CdCu<sub>2</sub>Se<sub>3</sub>SiTe (Cm) was studied in DFT-r2SCAN, where its hole mass (harmonic mean over directions) equals 0.269 m_e.
xenon (Im-3m) (+2.4% shear strain between [001] and [110]) was studied in DFT-r2SCAN (remark: doubtful), where its hole mass (harmonic mean over directions) equals 2.119 m_e.
Sc2Bi2Sb2S9 (Cm) was studied in r2SCAN+D3(BJ), where its hole mass (harmonic mean over directions) equals 0.523 m_e.
BeN<sub>2</sub>Pb (I-42d) was studied in DFT-r2SCAN, where its hole mass (harmonic mean over directions) equals 0.226 m_e, its shear modulus (Hill average) equals 84.10 GPa, its Young's modulus (Hill average) equals 211.5 GPa, its elastic constant C11 equals 222.7 GPa and its elastic constant C12 equals 115.0 GPa.
Within SCAN, BInN<sub>2</sub> (R3m) is found to have a hole mass (harmonic mean over directions) of 0.353 m_e.
Within optB86b-vdW+U+SOC, Ba<sub>2</sub>CCl<sub>2</sub>N<sub>2</sub> (C2/m) (on the lattice of Eu2CN2Cl2) is found to have a hole mass (harmonic mean over directions) of 2.579 m_e.
C<sub>4</sub>H<sub>12</sub>CuN<sub>2</sub>O<sub>4</sub> (P2<sub>1</sub>/c) (at 0.5 GPa) was studied in r2SCAN+D3(BJ) (remark: doubtful: two programs disagree under rVV10), where its hole mass (harmonic mean over directions) equals 4.884 m_e.
Within r2SCAN+rVV10, AtI<sub>7</sub>Pb<sub>4</sub> (Cm) is found to have a hole mass (harmonic mean over directions) of 0.878 m_e.
Within DFT-PBEsol, Cd<sub>3</sub>STe<sub>2</sub> (Imm2) is found to have a hole mass (harmonic mean over directions) of 0.145 m_e.
C<sub>2</sub>H<sub>8</sub>NO<sub>2</sub>P (P2<sub>1</sub>/c) was studied in r2SCAN+D3(BJ), where its hole mass (harmonic mean over directions) equals 2.004 m_e.
As<sub>2</sub>Br<sub>2</sub>SSe (Pm) was studied in rev-vdW-DF2, where its hole mass (harmonic mean over directions) equals 1.333 m_e.
Within r2SCAN+rVV10, H<sub>12</sub>N<sub>3</sub>OPSn<sub>6</sub> (R3m) (remark: doubtful) is found to have a hole mass (harmonic mean over directions) of 6.228 m_e.